amorphous InGaZnO4, O atom (neighbours Ga at 1.85 Å (which has 4 O), Ga at 1.93 Å (5 O), In at 2.09 Å (4 O)), defect-free, quenched sample 7, 1 eV broadening, energy scale calibrated to ZnO's measured peak by r2SCAN with half a core hole (remark: not checked against measurements; a learned potential made the glass) -> σ_peak (O K-edge absorption, 1st of 2 peaks) 1.15 Mb, absolute height of the 2nd of 2 peaks in the oxygen K-edge absorption spectrum 0.45 Mb